1. orthorhombic MnPO4 (Cmcm, orthorhombic), ε_biax = +2% in the (001) plane: DFT-r2SCAN (remark: doubtful: it includes the strain energy of another functional's geometry) energy relative to the unstrained cell 13.53 meV/atom
2. trigonal ordered Sn0.5Si0.5O2 (P-3m1, trigonal): MACE-MPA-0 (machine-learned potential) shear modulus (Hill average) 14.28 GPa, Young's modulus (Hill average) 40.68 GPa, elastic constant C11 114.9 GPa, elastic constant C12 62.88 GPa, elastic constant C13 69.97 GPa, elastic constant C33 208.4 GPa